Computed values

Ca2FeN2 (C2/m) by r2SCAN => B0 80 GPa
RbCrV2O7 (P21/c) by r²SCAN+U => B0 39 GPa
tetragonal intermetallic RhZn4 (I4/m, #87) by r2SCAN => B0 133 GPa
tetragonal CdBeSe2 (cadmium beryllium selenide) (I-42d, #122) by r²SCAN+rVV10 => B0 66 GPa